DFT results

When Ta migration by the interstitial mechanism in HfO2 (space group Pca21) (path: the lowest for long-range travel along one line, charge +2) is calculated with DFT (r2SCAN) (remark: depends on the cell's size; not checked against measurements), the migration barrier is 2.36 eV.
We ran LAK on r²SCAN geometries on an In atom (bonded to 6 O; 3.64 Å from the defect) at an O vacancy (charge +2; the missing O was bonded to 2 In and 1 Zn; nearest metals In at 1.9 Å, In at 2.3 Å, Zn at 2.4 Å, Ga at 3.4 Å and Ga at 3.5 Å) in amorphous InGaZnO4 (remark: such values missed their lab check, which had only other elements; a learned potential made the glass; includes a lasting rearrangement of the glass) and found that its quadrupole coupling C_Q of ¹¹⁵In is -325 MHz.
We ran r²SCAN+rVV10 on Ta substituting for Sn (Ta_Sn) in tetragonal tin monoxide (remark: the spin is unsure) and found that its unpaired electrons (charge +2) is 1, its unpaired electrons (charge +1) is 0.0 and its local moment on the Ta atom (charge +2, in its PAW sphere) is 0.46 μB.
When a Si atom (bonded to 4 F, and to O of the surface) of intact adsorbed SiF4 on amorphous Al2O3 with 7.2 F per nm² (coverage 0.90 per nm²) is calculated with HSE06 ΔSCF on r²SCAN+rVV10 geometries (remark: its lab check passed, but had no case like this; one small patch, and a learned potential made the glass; the surface is metastable, as it has a lower form; at best metastable, as a reacted form is lower; a bond of the surface opens), the core-level Si 2p3/2 binding energy (from the vacuum level of the adsorbate-free surface, calibrated to one measured line) is 111.24 eV.
We ran ωB97M-V//r²SCAN+rVV10 on trisilylamine adsorbed on bare β-Ga2O3(010) (undissociated, 0.73 molecules/nm²) (remark: not checked against measurements; the surface is metastable, as it has a lower form; at best metastable, as a reacted form is lower in r2SCAN+rVV10) and found that its adsorption energy (negative if bound) is -2.00 eV.
When Ta(NtBu)(NEt2)3 adsorbed on hydroxylated bixbyite Y2O3(111), with 3.1 bridging OH per nm² (undissociated, 0.52 molecules/nm²) is calculated with r²SCAN+rVV10, the net Bader charge on the adsorbate is -0.07 e and the vacuum level shift on adsorption is -0.15 eV.
We ran hybrid DFT (HSE06) on Cl adatom on a freestanding 1T-phase ZrSe2 monolayer (remark: such sites, shapes and spins missed their lab check) and found that its Bader charge of the Cl atom (charge -1) is -0.63 e.
When an In atom (with a share of the trapped electrons; neighbours O at 2.10, 2.19, 2.20 and 2.24 Å; nearest metal In at 2.99 Å; 2.86 Å from the defect) at interstitial H (charge -1; as a hydroxyl; nearest metals Ga at 2.3 Å, Zn at 2.5 Å, In at 2.7 Å, In at 2.8 Å and Zn at 2.8 Å) in amorphous InGaZnO_x (In/Ga/Zn molar ratio 2/1/1) is calculated with DFT (r2SCAN) (remark: such values missed their lab check, which had only other elements; a learned potential made the glass; it may ionize in a larger cell; metals trap two of the electrons, and in HSE06 such forms are almost never as stable as charge +1; includes a lasting rearrangement of the glass), the quadrupole coupling C_Q of ¹¹⁵In is 132 MHz and the field-gradient asymmetry η is 0.54.
When a Ga atom (bonded to 4 O at 1.79 to 1.89 Å) (the lower in coupling of 2 such) in amorphous gallium-zinc oxide (5:1 Ga:Zn) (undefected host, quenched structure no. 2) is calculated with HSE06 on r²SCAN geometries (remark: such values missed their lab check; a learned potential made the glass), the quadrupole coupling C_Q of ⁷¹Ga is 11.4 MHz.
We ran DFT (r2SCAN) on an O atom (bonded to 1 Ga and 2 Zn at 1.89 to 2.02 Å) in amorphous InGaZnO_x (In/Ga/Zn molar ratio 2/1/3) (undefected host, quenched structure no. 1) (remark: such values missed their lab check; a learned potential made the glass; the sign means little, as η is near 1) and found that its quadrupole coupling C_Q of ¹⁷O is -1.99 MHz and its field-gradient asymmetry η is 0.98.
When a Zn atom (bonded to 4 O; 2.60 Å from the defect) at an O vacancy (charge 0; the missing O was bonded to 1 In and 2 Zn; nearest metals In at 1.7 Å, Zn at 1.7 Å, Zn at 2.6 Å, In at 3.5 Å and In at 3.6 Å) in amorphous indium-zinc oxide (5:1 In:Zn) is calculated with LAK on r²SCAN geometries (remark: such values missed their lab check; a learned potential made the glass), the quadrupole coupling C_Q of ⁶⁷Zn is -26.5 MHz.
We ran PBEsol on HSE06 geometries on a Si dangling bond (backed by three N) (charge -1; 5.4 Å into the amorphous Si3N4 from the interface; nearest its centre are Si at 0.0 Å, N at 1.7 Å and N at 1.7 Å) in a stack of SiO2 on Si3N4 (model 2) (remark: atoms' shifts narrowly missed their lab check; one small model of the interface; the defect has rebonded away from its first site) and found that its initial-state N 1s binding-energy shift caused by the defect (one atom 3.4 Å from the defect's centre) is -0.16 eV and its initial-state N 1s binding-energy shift caused by the defect (one atom 3.6 Å from the defect's centre) is -0.27 eV.
When V_O–2H complex near the interface of a-Al2O3 on a-InGaZn4O7 (1.9 Å from interface 1 on the amorphous Al2O3 side) is calculated with hybrid DFT (HSE06) (remark: one site in one model; a lower structure may be missing; not checked against measurements), the binding energy (positive if bound) relative to 2 separate atoms of interstitial H 4.5 Å into the amorphous Al2O3 (Fermi level at the CBM of amorphous InGaZn4O7) is -1.45 eV.
When Nb substituting for Ni (Nb_Ni) in CaF2-type nickel disilicide is calculated with DFT (r2SCAN) (remark: not checked against measurements), the isotropic principal value of the elastic dipole (positive if it expands the crystal) is 16.2 eV.
When the gas-phase dissociative electron attachment e⁻ + Si(NCO)2 → Si(NCO) + NCO⁻ is calculated with PBE0-D3(BJ)//ωB97X-D3(BJ) (remark: not checked against measurements), the thermochemical threshold energy at 0 K is 1.25 eV.
When a 5-atom Rh cluster on graphene (unreacted with the surface) is calculated with r²SCAN+rVV10 (remark: this method missed its lab check), the energy of the heaped or upright form less the flat-lying form is -1.16 eV.
We ran r²SCAN+rVV10 on a single W adatom on suspended graphene with a six-atom vacancy formed by removing one hexagonal ring (at its landing site) and found that its Bader charge of W is 1.36 e and its shortest W-C distance is 2.16 Å.
When the reaction Al(N(CH3)2)2(EtCp)* → Al(N(CH3)2)2* + (EtCp)* on Al-terminated RuAl(100) is calculated with harmonic transition-state theory on r²SCAN+rVV10//rev-vdW-DF2 (remark: the same calculation in rev-vdW-DF2 missed its lab check on barriers), the log10 of the forward rate constant in s⁻¹ (200 °C) is 7.3, the log10 of the forward rate constant in s⁻¹ (300 °C) is 8.5, the log10 of the forward rate constant in s⁻¹ (400 °C) is 9.4, the log10 of the backward rate constant in s⁻¹ (300 °C, per site at unit coverages) is 9.3 and the log10 of the reaction probability per collision from the gas (300 °C) is 0.0.
We ran r²SCAN+rVV10 on a neutral N atom on Si's site in hydrogen-covered (000-1) surface of 4H-SiC (in-plane supercell area of 0.98 nm²) (remark: includes a rearrangement of the surface; its k-points omit Γ, so the gap may be too wide; the dopant has lost some of that site's bonds) and found that its highest occupied level of the slab (with N in the second atomic layer, relative to vacuum) is -3.17 eV, its lowest unoccupied level of the slab (with N in the second atomic layer, relative to vacuum) is -1.83 eV, its highest occupied level of the slab (with N in the fourth atomic layer, relative to vacuum) is -3.17 eV and its lowest unoccupied level of the slab (with N in the fourth atomic layer, relative to vacuum) is -2.06 eV.
When the gas-phase dissociative electron attachment e⁻ + SiCl2(NH3) → SiCl(NH3)⁻ (as loosely held pieces) + Cl is calculated with B2GP-PLYP-D3(BJ)//ωB97X-D3(BJ) (remark: not checked against measurements), the thermochemical threshold energy at 0 K is 3.86 eV.
We ran r²SCAN+rVV10 on a surface O atom (bonded to H and Zn, and to Zr of the adsorbate; donating an H bond to O; 0.5 Å above the adsorbate-free surface's top heavy atom) beside the adsorbed product of the step O-H* + Zr(NMe2)4 → O-Zr(NMe2)3* + HNMe2 on hydroxylated wurtzite ZnO(0001), with 5.6 bridging OH per nm² (coverage 0.92 per nm²) (remark: the slab has an unscreened polarization field; the product may have lower forms) and found that its bond length O-H is 0.99 Å, its bond length O-Zn is 1.99 Å, its bond length O-Zr (to the adsorbate) is 2.08 Å and its hydrogen-bond length from H to its acceptor (donated to O) is 1.73 Å.
We ran transition-state theory on optB88-vdW//r²SCAN+rVV10 on the reaction O-H* + HfI4 → O-HfI3* + HI on native oxide of tungsten, modeled as amorphous WO3 with 4.1 OH per nm² (A = 1.46 nm², P = 10 Pa) (remark: r2SCAN+rVV10 missed its lab check on sticking probabilities; one patch of a glass that a learned potential made) and found that its Arrhenius activation energy of the reaction from the adsorbed state (250 °C) is 0.48 eV, its log10 of the rate constant of the reaction from the adsorbed state in s⁻¹ (250 °C) is 7.7, its log10 of the reverse rate constant in s⁻¹ (250 °C) is 5.7 and its log10 of the reaction probability per collision (250 °C) is 0.0.
When a Ge atom (in ClGe; bonded to Cl, and to 3 Ir of the surface) of reacted GeCl4 (split into ClGe (on Ir) and 3 × Cl (on Ir)) on p(2×2)-O/Ir(111) (0.25 ML, fcc hollow) (adsorbate coverage of 0.98 per nm²) is calculated with PBEsol ΔSCF on r²SCAN+rVV10 geometries (remark: not checked against measurements; a 3p hole stands in for the 3d one; other products may be lower), the core-level Ge 3d5/2 binding-energy shift (relative to Ge bonded to 4 Cl in gaseous GeCl4, after adding the adsorbate-free surface's work function) is -3.90 eV.
We ran transition-state theory on ωB97M-V//r²SCAN+rVV10 on tetrakis(dimethylamido)hafnium adsorbed on a full inhibitor layer of HCOOH (bound by HCOOH + OH* → CHO2* + H2O; 4.1 per nm²), less one molecule per cell, on a-SiO2 with a surface OH coverage of 4.1 per nm² (A = 1.45 nm² per cell) (remark: not checked against measurements; one patch of a glass that a learned potential made; the slab has a lower form; with estimated vibrations) and found that its Arrhenius activation energy of molecular desorption (250 °C) is 1.07 eV, its log10 of the rate constant of molecular desorption in s⁻¹ (150 °C) is 9.6 and its log10 of the rate constant of molecular desorption in s⁻¹ (250 °C) is 12.0.
We ran hybrid DFT (HSE06) on a vacant Ge site near the interface between a pseudomorphic Si0.75Ge0.25 layer and its Si(001) substrate (7.6 Å into the Si0.75Ge0.25 from interface 1, at a site bonded to 2 Ge + 2 Si, Fermi level at the VBM of Si0.75Ge0.25, against Ge) (remark: one site in one model; a nearby site is lower; a lower state of another sort isn't counted; not checked against measurements) and found that its formation energy (charge -2) is 4.58 eV.
When one Ar atom on free-standing monolayer h-BN with a four-atom hole (one N and its three neighbours) whose 6 rim atoms each carry one H (at its physisorption site) is calculated with HSE06-D3(BJ) on r²SCAN+rVV10 geometries, the calculated gap between the filled and empty levels at Γ (in a periodic sheet of 74 atoms) is 5.52 eV.
We ran HSE06 on r²SCAN geometries on an O atom (neighbours Ga at 1.92 Å (which has 4 O), Ga at 1.97 Å (4 O), In at 2.18 Å (5 O); 2.51 Å from the defect) at an O vacancy (charge +2; the missing O was bonded to 1 In and 2 Ga; nearest metals Ga at 2.3 Å, In at 2.3 Å, Ga at 2.8 Å, Ga at 3.2 Å and Ga at 3.2 Å) in amorphous In-Ga-Zn oxide (In:Ga:Zn = 1:3:2) (remark: such values missed their lab check; a learned potential made the glass) and found that its quadrupole coupling C_Q of ¹⁷O is 6.34 MHz and its field-gradient asymmetry η is 0.55.
When B in place of one Nb atom 4.1 Å below the Si-terminated NbSi2(10-12) surface (B relaxes off the site) is calculated with r²SCAN+rVV10 on rescaled rev-vdW-DF2 geometries (remark: the same calculation in rev-vdW-DF2 missed its lab check on pure metals; metastable, as the impurity lies lower away from the site), the substitution energy (B taken from gaseous BH3 minus 3/2 H2, Nb returned to solid Nb) is 4.22 eV.
When eta2-CuAl (space group C2/m) is calculated with DFT (r2SCAN) (remark: not checked against measurements), the squared Drude plasma energy (xx, along a) is 37.5 eV², the squared Drude plasma energy (yy, along b) is 52.5 eV² and the squared Drude plasma energy (zz) is 49.4 eV².
We ran r²SCAN+rVV10 with PBEsol's Born charges and ε∞ on a rutile TiO2 supercell (8 formula units) with 2 Y substituting for Ti and 2 Cl for O (lowest arrangement found, stress-free, space group Imma, the ideal rutile cell's axes a ≤ b, single domain at 0 K and fixed strain) (remark: this method missed its lab check; undoped rutile TiO2 comes out much too soft) and found that its mean static permittivity is 60.0, its static permittivity along a is 70.5, its static permittivity along b is 70.5 and its static permittivity along c is 39.0.
We ran HSE06 on r²SCAN geometries on GaN in the P63mc structure containing 9.2×10²⁰ selenium impurities per cubic centimeter on 2.08% of the nitrogen lattice positions (periodic neutral impurities, r2SCAN lattice of the undoped host, spin-orbit coupling neglected) (remark: not checked against measurements) and found that its Fermi level above the conduction band edge (undoped host with as many electrons in rigid bands) is 1.159 eV and its density of states at the Fermi level (undoped host with as many electrons in rigid bands) is 1.6e+21 per eV per cm³.
When CHNCH on Al/Co-terminated CoAl(110) is calculated with rev-vdW-DF2 (remark: this method missed its lab check), the formation energy (against CH4(g), NH3(g) and H2(g)) is 3.10 eV.